DFT results

- Langmuir–Hinshelwood step cyclo[C(C(CH₂)(CH₃))CHCHC(CH₃)CHCH](a) + O(a) → cyclo[C(C(CH)(CH₃))CHCHC(CH₃)CHCH](a) + OH(a) over Ru(101̄1): rev-vdW-DF2 (remark: this method missed its lab check) reaction barrier referenced to the separately adsorbed reactants 1.36 eV
- RhCl(CO)₂* + B* → Rh(CO)₂* + BCl* on Rh(211): RPBE//rev-vdW-DF2 (remark: a lower path, on which other bonds change too, may exist; the barrier may be too low, as DFT didn't follow the whole path) reaction barrier referenced to the separately adsorbed reactants 0.93 eV
- the reaction H2O* + Cl* → HCl* + OH* on Mo(110): optB88-vdW//rev-vdW-DF2 (remark: the same calculation in rev-vdW-DF2 missed its lab check; the saddle is mainly another motion than the bond's breaking) reaction barrier referenced to the separately adsorbed reactants 1.29 eV
- elementary step cyclo[CCCH₂CH₂CCHCH₂CH₂]* + O* -> cyclo[CCCH₂CH₂CCCH₂CH₂]* + OH* on the Ir(211) surface: RPBE//rev-vdW-DF2 (remark: a much lower path may exist) reaction barrier referenced to the separately adsorbed reactants 2.34 eV